crystal	case	method	remark	ΔE$_B$(O 1s) with respect to the pristine-film O average [eV]
reduced-density amorphous InGaZnO$_4$ (ρ = 4.75 g cm⁻³)	O atom (neighbours Zn at 1.83 Å (which has 3 O), Zn at 1.94 Å (4 O), In at 2.03 Å (5 O)), defect-free, melt-quenched sample 2	HSE06 ΔSCF on r²SCAN geometries	not checked against measurements; a learned potential made the glass	-0.68